DFT results

isolated neutral Zn–Sr atom pair, unrestricted formalism, lowest electronic state obtained
functional: scalar-relativistic LDA
remark: unlike r2SCAN's
2M_S at R = 0.25 Å: 0.00
2M_S at R = 2.4 Å: 0.00
2M_S at R = 2.6 Å: 0.00

amorphous InGaZnO4, O atom (bonded to 1 In, 1 Ga and 1 Zn; 2.57 Å from the defect) at an O vacancy holding two H (charge +2; as one H on metal and a hydroxyl; the missing O was bonded to 2 Ga and 1 Zn; nearest metals Ga at 1.8 Å, Ga at 1.9 Å, Zn at 2.5 Å, Zn at 3.9 Å and Ga at 3.9 Å)
functional: HSE06 on r2SCAN geometries
remark: such values missed their lab check; a learned potential made the glass
¹⁷O C_Q: 5.26 MHz

an isolated pair of neutral Br and Sb atoms, lowest electronic state found, head-on collision, by centre-of-mass energy
functional: scalar-relativistic ωB97M-V
remark: not checked against measurements
minimum interatomic separation R_min in a collision at 1000 eV: 0.677 angstrom
minimum interatomic separation R_min in a collision at 3000 eV: 0.4764 angstrom

amorphous SrTiO3, reaction Ti-O + H2O → Ti-OH + H-O of one molecule with one Ti-O bond, at one 1.76 Å bond picked for a low transition state, with the attacked Ti bonded to 5 O, and the leaving O to 1 Ti and 2 Sr at angles of 96° and 141° to the bond, with the molecule beside it, before it reacts
functional: r2SCAN+rVV10
remark: a learned potential made the glass; other bonds change too
Bader effective charge of the Ti being attacked: 2.22 e
QTAIM charge of the leaving O atom: -1.24 e
Bader charge on the O atom of the molecule: -1.40 e
transferred-H Bader charge: 0.66 e

H-containing amorphous SiBCN (8 at.% H, simulated as Si28B24N54C8H10), one He atom, at rest in the lowest-energy site of one cell, centered 3 Å from the nearest atom of the pristine glass, shortest contact He–H 3.01 Å
functional: r2SCAN+rVV10
remark: the glass is a bond-switching model
helium partial charge from Bader analysis: -0.01 e
max. glass-atom displacement: 0.01 angstrom
ΔE_strain of the amorphous host: 0.00 eV

CuAu-I Ga0.5Al0.5As, cadmium substituting for aluminum, alloy with an ordered atomic arrangement
functional: DD-RSH-CAM
remark: this method missed its lab check
maximum stable charge state: 0.00 e
lowest stable defect charge state: -1 e

MgO in Fm-3m, Au on Mg's site, charge -1, no free-carrier scattering, 1e20 defects/cm³
functional: r2SCAN + T-matrix and Boltzmann transport
remark: this method missed its lab check on dopants that give free carriers; may not be converged in the phonon mesh
lattice thermal conductivity at 300 K with defect scattering from the mass difference only: 41.5 W/m-K

hydroxylated α-cristobalite SiO2(101) (single silanols, 4.9 OH/nm²), C atom (in C12H31AlN3; bonded to 3 H and C; 1.6 Å above the adsorbate-free surface's top heavy atom; one of 3 alike) of reacted Al(NEt2)3 (turned into C12H31AlN3 (with H from the slab, on O)), areal coverage of 0.61 per square nanometer
functional: r2SCAN on r2SCAN+rVV10 geometries
remark: other products may be lower
atoms-in-molecules (AIM) charge on C in the ground state: 0.02 e
final-state partial charge on C from Bader analysis, including the charge of the core hole: -1.11 e
gain in QTAIM electron population of the adsorbate due to the core hole (exaggerates the charge transfer): 0.06
range (max − min) of C 1s shifts over like atoms in the initial-state approximation: 0.23 eV

the gas-phase dissociation GeF2Cl2⁺ → GeF2Cl⁺ + Cl
functional: ωB97M-V//ωB97X-D3(BJ)
remark: not checked against measurements
reaction energy for dissociation at 0 K: 1.23 eV

gas-phase reaction Ti(OH)(OMe)3 → Ti(OMe)3 + OH
functional: PBE0-D3(BJ)
remark: not checked against measurements
BDE at 298 K: 424.8 kJ mol⁻¹
reaction entropy at 298 K and 1 bar: 175 J/(mol K)

Si (elemental silicon), substitutional cadmium
functional: HSE06
shortest Cd–Si separation, defect charge +1: 2.48 angstrom
Cd off-site displacement, q = +1: 0.09 angstrom
shortest Cd–Si separation, defect charge 0: 2.45 angstrom
Cd off-site displacement, q = 0: 0.08 angstrom
shortest Cd–Si separation, defect charge -1: 2.45 angstrom
Cd off-site displacement, q = -1: 0.05 angstrom

H transfer from adsorbed CH3 to the Ni/Si-terminated NiSi(010) surface (unit cell with b < a < c) to give CH2* and H*
functional: r2SCAN+rVV10//rev-vdW-DF2
remark: the same calculation in rev-vdW-DF2 missed its lab check
intrinsic activation energy of the surface step, from the adsorbed reactant: 1.55 eV